DFT results

| compound | system | method | remark | result |
|---|---|---|---|---|
| reaction HI* → H* + I* on Rh(111) precovered with 1.9 acac per nm² | 1.57 nm² cell, acac: acetylacetonate | r2SCAN+rVV10//rev-vdW-DF2 | the same calculation in rev-vdW-DF2 missed its lab check on clean surfaces' barriers; the saddle is mainly another motion than the bond's breaking; the slab's lower magnetic state isn't used | activation barrier from the adsorbed reactant 0.04 eV; reverse activation barrier from the separately adsorbed products 2.28 eV |
| reaction Ir(MeCp)(cod)* → Ir(cod)* + (MeCp)* on Ir(111) precovered with 3.7 NH per nm² | 1.61 nm² cell, cod: 1,5-cyclooctadiene | r2SCAN+rVV10//rev-vdW-DF2 | the same calculation in rev-vdW-DF2 missed its lab check on clean surfaces' barriers; the layer has a lower arrangement that the search missed; the barrier may be too high, as the path starts above the reactants' lowest state; the search may have missed a lower arrangement of the layer; the saddle is mainly another motion than the bond's breaking | activation barrier from the adsorbed reactant 1.49 eV; energy of the transition state relative to the gas-phase reactant 0.17 eV |